{"compound": "Mo(110) (clean surface)", "system": "reaction Ti(NMe2)4 → Ti(NMe2)3* + NMe2* (Ti(NMe2)4 = tetrakis(dimethylamido)titanium), cell footprint 1.12 nm²", "method": "r2SCAN+rVV10", "d_TS(Ti–N) of the bond cleaved in the reaction [Å]": 2.62, "lower bound on the magnitude of the imaginary vibrational frequency at the transition state [cm-1]": 67}